Calculated properties

| formula | space group | theory | result |
|---|---|---|---|
| C9H8F7NSi | P-1, #2 | r²SCAN+rVV10 | average N Bader charge -1.07 e; average H Bader charge 0.03 e; average Si Bader charge 3.16 e; average C Bader charge 0.31 e; average F Bader charge -0.73 e |
| CSO3ClF3 | P21/c, #14 | r²SCAN+rVV10 | average C Bader charge 2.55 e; average S Bader charge 3.41 e; average Cl Bader charge -0.16 e; average O Bader charge -1.27 e; average F Bader charge -0.66 e |
| PaVO4F | C2/m | DFT-r2SCAN | average Pa Bader charge 3.11 e; average V Bader charge 2.14 e; average O Bader charge -1.13 e; average F Bader charge -0.74 e |
| cavoite (CaV3O7) | - | r²SCAN+U | average Ca Bader charge 1.66 e; average V Bader charge 2.11 e; average O Bader charge -1.14 e |
| CsAcMnSe3 | Cmcm, #63 | r²SCAN+rVV10 | average Cs Bader charge 0.81 e; average Mn Bader charge 1.03 e; average Ac Bader charge 1.99 e; average Se Bader charge -1.28 e |
| Ag3(SeO4)F | P-43m, #215 | DFT-r2SCAN | average Ag Bader charge 0.74 e; average Se Bader charge 2.90 e; average O Bader charge -1.09 e; average F Bader charge -0.76 e |
| Li2Ba2TeO6 | R-3m, #166 | DFT-r2SCAN | average Li Bader charge 0.88 e; average Ba Bader charge 1.59 e; average Te Bader charge 3.43 e; average O Bader charge -1.40 e |
| YPd6Si4 | P-6m2 | DFT-r2SCAN | average Y Bader charge 1.77 e; average Pd Bader charge -0.61 e; average Si Bader charge 0.47 e |
| Ca3Zn4Ge4 | Immm, #71 | DFT-r2SCAN | average Ca Bader charge 1.36 e; average Zn Bader charge 0.07 e; average Ge Bader charge -1.09 e |
| Ca4Pd3Au | P4/mmm, #123 | DFT-r2SCAN | average Ca Bader charge 1.35 e; average Pd Bader charge -1.35 e; average Au Bader charge -1.35 e |
| La2PdSn4 | Amm2, #38 | DFT-r2SCAN | average La Bader charge 1.47 e; average Pd Bader charge -1.00 e; average Sn Bader charge -0.49 e |
| Ti5Fe4Ag | P4/mmm | DFT-r2SCAN | average Ti Bader charge 1.23 e; average Fe Bader charge -1.30 e; average Ag Bader charge -0.96 e |
| Ba2RuOF6 | Cc, #9 | DFT-r2SCAN | average Ba Bader charge 1.74 e; average Ru Bader charge 2.00 e; average O Bader charge -0.89 e; average F Bader charge -0.77 e |
| Ca2Pd6As3 | P-62m | DFT-r2SCAN | average Ca Bader charge 1.45 e; average Pd Bader charge -0.32 e; average As Bader charge -0.33 e |
| Sc5Rh2 | C2/c, #15 | DFT-r2SCAN | average Sc Bader charge 1.24 e; average Rh Bader charge -3.10 e |
| AuInGa | P4/nmm | DFT-r2SCAN | average Au Bader charge -1.10 e; average In Bader charge 0.54 e; average Ga Bader charge 0.56 e |
| TmCo2Si2 | I4/mmm, #139 | DFT-r2SCAN | average Tm Bader charge 1.66 e; average Co Bader charge -0.67 e; average Si Bader charge -0.16 e |
| Nb6InSn | Amm2, #38 | DFT-r2SCAN | average Nb Bader charge 0.28 e; average In Bader charge -0.71 e; average Sn Bader charge -0.96 e |
| SrMn5As3 | Cmcm | DFT-r2SCAN | average Sr Bader charge 1.43 e; average Mn Bader charge 0.52 e; average As Bader charge -1.35 e |
| PdNpI6 | C2/m, #12 | r²SCAN+rVV10 | average Pd Bader charge 0.22 e; average Np Bader charge 1.86 e; average I Bader charge -0.35 e |
| Mg2WIr5B2 | P4/mbm, #127 | DFT-r2SCAN | average Mg Bader charge 1.67 e; average W Bader charge 1.01 e; average Ir Bader charge -0.92 e; average B Bader charge 0.12 e |
| Y3RhAg2 | P-3m1 | DFT-r2SCAN | average Y Bader charge 1.60 e; average Rh Bader charge -2.08 e; average Ag Bader charge -1.36 e |
| HoICl2 | C2/m, #12 | r²SCAN+rVV10 | average Ho Bader charge 2.05 e; average I Bader charge -0.62 e; average Cl Bader charge -0.72 e |
| Tl3FeCl6 | Cmc21, #36 | r²SCAN+U+rVV10 | average Tl Bader charge 0.75 e; average Fe Bader charge 1.60 e; average Cl Bader charge -0.64 e |
| FePt4ZnGa2 | P4/mmm, #123 | DFT-r2SCAN | average Fe Bader charge 0.87 e; average Pt Bader charge -0.80 e; average Zn Bader charge 0.69 e; average Ga Bader charge 0.83 e |
| La3Ni6Ga2 | Im-3m, #229 | DFT-r2SCAN | average La Bader charge 1.11 e; average Ni Bader charge -0.44 e; average Ga Bader charge -0.31 e |
| Co3Ni4 | I4/mmm, #139 | DFT-r2SCAN | average Co Bader charge 0.11 e; average Ni Bader charge -0.08 e |
| RaNb2F11 | Ibam, #72 | DFT-r2SCAN | average Ra Bader charge 1.84 e; average Nb Bader charge 2.98 e; average F Bader charge -0.71 e |
| PdPtZn6 | Fmmm, #69 | DFT-r2SCAN | average Pd Bader charge -0.50 e; average Pt Bader charge -0.97 e; average Zn Bader charge 0.25 e |
| C2H3KS3 | P21/c | r²SCAN+rVV10 | average K Bader charge 0.83 e; average C Bader charge -0.44 e; average H Bader charge 0.08 e; average S Bader charge -0.06 e |
| Y3Pd2Au3 | P-62m, #189 | DFT-r2SCAN | average Y Bader charge 1.79 e; average Pd Bader charge -1.19 e; average Au Bader charge -0.99 e |
| Ti3Ni4Zn | R-3m, #166 | DFT-r2SCAN | average Ti Bader charge 1.40 e; average Ni Bader charge -1.03 e; average Zn Bader charge -0.07 e |